Calculated properties

Q: What does G0W0@ωB97X-D3(BJ)//ωB97X-D3(BJ) give for gaseous In(CH2tBu)Cl2 (name: dichloro(neopentyl)indium) (remark: not checked against measurements)?
A: The IE of occupied level 20, numbered from the top with degenerate levels merged is 26.3 eV.

Task: estimate the G0W0@ωB97X-D3(BJ)//ωB97X-D3(BJ) result for gaseous GaCl2(NSi2H6) (name: dichloro(disilylamido)gallium) (remark: not checked against measurements).
Answer: IE of occupied level 20, numbered from the top with degenerate levels merged 27.9 eV